First-principles data

Au2Cu5 (C2/m), (100) surface plane, 8.7 Å film / GGA-PBEsol / D(E) averaged from about 0.2 eV below to about 0.2 eV above E_F 0.297 states/eV per atom
Fe2CoAl (P4/mmm), (110) surface, 7.7 Å film / GGA-PBEsol / D(E) averaged from about 0.2 eV below to about 0.2 eV above E_F 1.011 states/eV per atom / spin polarization P close to the Fermi level -59.79 % / maximum local spin moment 2.435 μB
Hf3C2N (I4/mmm), (110) surface plane, 6.9 Å film / r²SCAN / D(E) averaged from about 0.2 eV below to about 0.2 eV above E_F 0.186 states/eV per atom
TiNbGa2 (Pmmm), (110) surface plane, 6.8 Å film / PW91 / D(E) averaged from about 0.2 eV below to about 0.2 eV above E_F 0.893 states/eV per atom
Pd, (110) surface plane, 5.5 Å film / PBE+rVV10L (remark: doubtful: the average over energy may be far from the value at the Fermi level itself, and can even change the other way) / D(E) averaged from about 0.2 eV below to about 0.2 eV above E_F 2.301 states/eV per atom
Li2AgCd (F-43m) / GGA-PBEsol / D(E) averaged from about 0.2 eV below to about 0.2 eV above E_F 0.357 states/eV per atom / average electron speed at the Fermi level 9.435 10⁵ m/s / polycrystalline shear modulus in the Voigt-Reuss-Hill approximation 13.33 GPa / modulus of elasticity (Hill average) 36.68 GPa / elastic modulus C11 52.84 GPa / elastic modulus C12 47.63 GPa
NbPSe (Immm), (001) surface plane, 12.4 Å film / DFT-LDA / D(E) averaged from about 0.2 eV below to about 0.2 eV above E_F 0.423 states/eV per atom
Ta (Im-3m) / GGA-PBE / D(E) averaged from about 0.2 eV below to about 0.2 eV above E_F 1.304 states/eV per atom / average electron speed at the Fermi level 6.115 10⁵ m/s